Calculated properties

beta-Si3N4 (space group P63/m), C on Si's site, net spin 1 μB at charge -1 and 0 μB at charge -2 by HSE06 (remark: one charge is never the lowest (negative U); from an extrapolated curve; such barriers missed their lab check, and real ones can be far lower) -> E_b,p (classical, CC diagram, q = -2 before capture) 1.31 eV
a-In-Zn-O (cation ratio In:Zn = 1:1), O atom (bonded to 4 In; 3.83 Å from the defect) at an O vacancy holding one H (charge +1; as H on metal; the missing O was bonded to 2 In and 2 Zn; nearest metals Zn at 1.9 Å, In at 2.1 Å, In at 2.2 Å, Zn at 2.3 Å and Zn at 3.0 Å) by LAK on r2SCAN geometries (remark: such values missed their lab check; a learned potential made the glass) -> C_Q (e²qQ/h) of ¹⁷O 1.94 MHz
a-GeS2, one CO2 molecule, at one cell's lowest site, centred 2.73 Å from the nearest atom of the undisturbed glass, closest contact O to S 2.97 Å, at rest by r2SCAN+rVV10 (remark: a learned potential made the glass) -> 7th highest harmonic eigenfrequency of the guest with the glass immobilised 110 cm^-1, 8th highest harmonic eigenfrequency of the guest with the glass immobilised 90 cm^-1, 9th highest harmonic eigenfrequency of the guest with the glass immobilised 80 cm^-1
polar orthorhombic (Pca21) Hf0.5Zr0.5O2 with Ca on 6.25% of the cation sites and Ta on 12.5% of the cation sites, stress-free, one quasi-random Hf13Zr13Ta4Ca2O64 cell by HSE06 -> tr(ε^S)/3 (static, relative) 24.6, static relative permittivity ε_r along the long axis a at constant strain 20.8, ε_22^S (static) 27.2, static dielectric tensor component ε_33 at fixed strain, with 3 along the polar axis c 25.8
tetragonal TiSrO3, manganese at the titanium position, charge 0, spin 3/2, about C1 symmetry, nucleus: Sr with 12 O at 2.67 to 2.88 Å, 3.34 Å from the atom with the most spin, mean of 6 alike by r2SCAN on HSE06 geometries (remark: some of the distortion may be the host's own; its structure isn't quite that of the measured centre) -> ⁸⁷Sr quadrupolar coupling constant C_Q 2.50 MHz, Voronoi atomic spin population ρ 0.002 electrons
wurtzite GaN (space group P6_3mc, No. 186), interstitial beryllium atom next to iron at the gallium position, charge +2, spin 5/2, about Cs symmetry, nucleus: Fe with 4 N at 1.95 to 2.10 Å, part of the defect and with the most spin by DD-PBE0 on HSE06 geometries (remark: transition-metal guests' couplings missed their lab check; the orbital term is left out, and may be large) -> ⁵⁷Fe isotropic HFC constant -13.9 MHz, axial component T of the ⁵⁷Fe hyperfine tensor (A∥ = a_iso + 2T) -0.15 MHz
the reaction cyclo[CCCHCH2CHCCHCH]* → CCHCH2CHCCHCHC* on Pt(111) by RPBE//rev-vdW-DF2 -> barrier height from the adsorbed reactant to the transition state 0.97 eV
isolated Cr adatom at the B-type step (triangular microfacet) on Hf(0001) by transition-state theory on PBEsol (remark: the same calculation in r2SCAN+rVV10 missed its lab check on barriers; only a scale, as the barrier is under 3 kT) -> hop frequency per pathway along the bottom of the step at 250 °C 1.4e+11 s⁻¹, hop frequency per pathway along the bottom of the step at 400 °C 2.7e+11 s⁻¹